Within ωB97X-D3(BJ), gaseous SbH2(NEt2)⁺ (doublet, cation of: (diethylamido)dihydridoantimony) (remark: the ion is at best metastable) is found to have a zero-point energy of 4.168 eV. gaseous InCl2(hmds) (name: (bis(trimethylsilyl)amido)dichloroindium) was studied in ωB97X-D3(BJ), where its zero-point energy equals 6.314 eV. Within ωB97X-D3(BJ), gaseous Ni(vtms)(CO)3⁻ (doublet, rearranged, anion of: tricarbonyl(vinyltrimethylsilane)nickel) is found to have a zero-point energy of 4.807 eV. gaseous Hf(GeH3)(NMe2)3⁺ (doublet, cation of: tris(dimethylamido)(germyl)hafnium) was studied in ωB97X-D3(BJ), where its zero-point energy equals 7.376 eV. Within ωB97X-D3(BJ), gaseous Cu(nacnac)(C2H4)⁺ (doublet, cation of: (N,N'-dimethyl-2,4-pentanediiminato)(ethylene)copper) is found to have a zero-point energy of 6.764 eV. Within ωB97X-D3(BJ), gaseous Ti(NMe2)3(OSiH3)⁺ (doublet, cation of: tris(dimethylamido)(siloxo)titanium) is found to have a zero-point energy of 7.519 eV. Within ωB97X-D3(BJ), gaseous TiEt4⁻ (doublet, anion of: tetraethyltitanium) is found to have a zero-point energy of 6.820 eV. Within ωB97X-D3(BJ), gaseous AlMe2(NC4H8)⁻ (doublet, anion of: dimethyl(pyrrolidino)aluminium) (remark: the ion is at best metastable) is found to have a zero-point energy of 5.149 eV. gaseous Fe(CO)3(PF3) (name: tricarbonyl(trifluorophosphine)iron) was studied in ωB97X-D3(BJ) (remark: a ground state's spin is unsure), where its zero-point energy equals 0.955 eV. gaseous ScCp2(SH)⁺ (doublet, cation of: bis(cyclopentadienyl)(sulfanyl)scandium) was studied in ωB97X-D3(BJ), where its zero-point energy equals 4.872 eV. Within ωB97X-D3(BJ), gaseous Co(CF3)(CO)3⁺ (doublet, cation of: tricarbonyl(trifluoromethyl)cobalt) is found to have a zero-point energy of 1.056 eV. Within ωB97X-D3(BJ), gaseous Co(CO)2(NO)(py) (name: dicarbonyl(nitrosyl)(pyridine)cobalt) is found to have a zero-point energy of 3.124 eV.